First-principles data

Q: What does HSE06 on r2SCAN geometries give for an O atom (bonded to 3 In and 1 Zn at 2.08 to 2.26 Å) in amorphous In-Ga-Zn oxide (In:Ga:Zn = 3:1:2) (defect-free, quenched sample 3) (remark: such values missed their lab check; a learned potential made the glass)?
A: The ¹⁷O quadrupolar coupling constant C_Q is -2.86 MHz.

Q: What does r2SCAN+rVV10 give for polar orthorhombic (Pca21) HfO2 with Ba on 9.38% of the cation sites and compensating vacancies on 4.69% of the O sites (zero stress, single Hf29Ba3O61 SQS, lowest-energy unconstrained switching path found, 32 f.u. reversed) (remark: not checked against measurements; a more distorted form of the stress-free polar phase is lower)?
A: The barrier height for polarization switching is 4.1 meV per formula unit.

Task: estimate the r2SCAN on HSE06 geometries result for C on N's site next to interstitial H in beta-Si3N4 (space group P63/m) (charge -1, spin 1/2, on the N site with 3 Si at a mean 1.74 Å, about Cs symmetry, nucleus: N with 3 Si at 1.70 to 1.73 Å, 1.73 Å from the atom with the most spin) (remark: this charge is never the stable one).
Answer: ¹⁴N NQCC -1.68 MHz and spin density integrated over the atom's Voronoi cell 0.075 electrons

Task: estimate the r2SCAN+rVV10 result for SO2 on the (0001) face of low-quartz SiO2 bearing 9.7 geminal silanol groups per nm² (coverage 0.70 × 10¹⁴ cm⁻², molecular state) (remark: this method missed its lab check).
Answer: energy of adsorption, negative when adsorption is favorable -0.37 eV

Q: What does B2GP-PLYP-D3(BJ)//ωB97X-D3(BJ) give for the ionizing electron–HCOOH collision producing HCO + OH⁺ + 2e in the gas phase (parent molecule: formic acid) (remark: this method's mean absolute error is over its lab check's limit)?
A: The minimum energy thermochemically required for the reaction at 0 K is 17.48 eV.

Q: What does r2SCAN+rVV10 give for one NH3 molecule in amorphous Si36O75H6 cell representing SiO2 with one OH per six silicon atoms (static, min.-energy site, 1 cell, d(center–nearest atom) = 1.99 Å in pristine glass, min. contact d(N···H) = 1.57 Å) (remark: the glass is a bond-switching model)?
A: The 7th highest guest harmonic frequency in the frozen-host approximation is 530 cm^-1, the 8th highest guest harmonic frequency in the frozen-host approximation is 470 cm^-1, the 9th highest guest harmonic frequency in the frozen-host approximation is 300 cm^-1, the 10th highest guest harmonic frequency in the frozen-host approximation is 190 cm^-1, the 11th highest guest harmonic frequency in the frozen-host approximation is 130 cm^-1 and the 12th highest guest harmonic frequency in the frozen-host approximation is 110 cm^-1.

Task: estimate the optB86b-vdW result for a stack of α-In2Se3 (fourfold side up), α-In2Se3 (fourfold side down) and α-In2Se3 (fourfold side down) (bottom to top) in AcBbA BcCaB CaAbC stacking (site order: bottom to top, uppercase = anion) (remark: not checked against measurements; rough, as the gap is nearly or fully closed).
Answer: valence band maximum with respect to the top-surface vacuum level -6.441 eV and conduction band edge with respect to the vacuum level above the slab -6.518 eV

Q: What does r2SCAN+rVV10//rev-vdW-DF2 give for the reaction WO2Cl2* + Zn* → WO2Cl* + ZnCl* on W(110) (remark: this method puts whole depositions too far uphill; a pose with a barely broken bond is lower)?
A: The energy of reaction with all species adsorbed separately is -0.18 eV.

Task: estimate the HSE06 on r2SCAN geometries result for an O atom (bonded to 2 Ga and 2 Zn; 3.97 Å from the defect) at an O vacancy (charge +2; the missing O was bonded to 3 In and 1 Zn; nearest metals In at 1.8 Å, Zn at 2.2 Å, In at 2.4 Å, In at 2.6 Å and Zn at 3.3 Å) in amorphous InGaZnO4 (cooled at 270 K/ps) (remark: such values missed their lab check; a learned potential made the glass; includes a lasting rearrangement of the glass).
Answer: ¹⁷O quadrupolar coupling constant C_Q -3.21 MHz

Q: What does LDA on r2SCAN+rVV10 geometries give for an unsupported 8-cation-layer ZrO2 (112) slab cleaved from the tetragonal P42/nmc phase (indexing cell 3.6 × 3.6 × 5.2 Å, biaxial strain: +1.5%, adsorbates: none) (remark: not checked against measurements; it may have no barrier to the lower form; only metastable)?
A: The surface energy (mean of both faces, relative to the equally strained crystal) is 1.82 J/m2, the energy above the unstrained bulk P21/c phase is 627.3 meV per cation and the absolute value of the vacuum-level discontinuity across the film is 0.00 eV.

Task: estimate the transition-state theory on r2SCAN+rVV10 result for the reaction O-H* + Hf(NMe2)4 → O-Hf(NMe2)3* + HNMe2 (Hf(NMe2)4 = tetrakis(dimethylamido)hafnium) at a full inhibitor layer of ethanol (bound by EtOH + OH* → C2H5O* + H2O; 4.1 per nm²), less one molecule per cell, on amorphous TiO2 with 4.1 OH per 100 Å² of surface (A = 1.46 nm², P = 10 Pa) (remark: not checked against measurements; one patch of a glass that a learned potential made; with estimated vibrations).
Answer: log10 of the net turnover frequency in s⁻¹ at 150 °C, neglecting competing reactions -1.7, log10 of the net turnover frequency in s⁻¹ at 250 °C, neglecting competing reactions -1.3 and log10 of the net turnover frequency in s⁻¹ at 350 °C, neglecting competing reactions -2.0

Q: What does HISS give for Sn on Hf's site next to a vacancy of O in monoclinic HfO2 (space group P21/c) (on the O site with 3 Hf neighbours at a mean 2.08 Å, net spin 0 μB at charge +2 and 1 μB at charge +1, in a metastable form at charge +2) (remark: one charge is never the lowest (negative U); such barriers missed their lab check, and real ones can be far lower)?
A: The activation barrier for capture of an electron at charge +2, Marcus model is 0.20 eV.

Q: What does HSE06 on r2SCAN geometries give for an O atom (bonded to 3 In and 1 Ga at 2.11 to 2.19 Å) in amorphous In-Ga-Zn oxide (In:Ga:Zn = 4:1:1) (defect-free, quenched sample 3) (remark: such values missed their lab check; a learned potential made the glass)?
A: The ¹⁷O quadrupolar coupling constant C_Q is -2.47 MHz.

Task: estimate the HSE06 on r2SCAN geometries result for a-SiOₓ with x = 1.5 and one extra La atom (EF = E_CBM − Eg/2) (remark: not checked against measurements; the glass is a bond-switching model).
Answer: energetically favored charge state 1 e

Task: estimate the ωB97X-D3(BJ) result for gaseous CH2FCH=CH2⁺ (doublet, cation of: 3-fluoropropene).
Answer: minimum C-H bond length 1.086 Å, longest C-H bond 1.109 Å, shortest C–C bond length 1.410 Å, longest bond distance R(C–C) 1.455 Å and C–F bond length 1.354 Å

Task: estimate the transition-state theory on r2SCAN+rVV10 (no better than guessing on published processes) result for the initial uptake of dicarbonyl(methylcyclopentadienyl)(nitrosyl)molybdenum with no inhibitor on TiN(111) bearing a full monolayer of O on the next N sites, one third of them capped with H, vs. amorphous SiO2 at 4.1 OH/nm² (precursor partial pressure 10 Pa) (remark: this method missed its lab check on sticking probabilities; first steps on ideal surfaces, not a film's selectivity; one patch of a glass that a learned potential made; the slab has a lower form; this approach missed its lab check on selectivity; uptake on oxidised TiN may be too low).
Answer: log₁₀ of the uptake-rate ratio of oxidized TiN to SiO2 at 150 °C 0.3, log₁₀ of the uptake-rate ratio of oxidized TiN to SiO2 at 250 °C 0.1 and log₁₀ of the uptake-rate ratio of oxidized TiN to SiO2 at 350 °C 0.0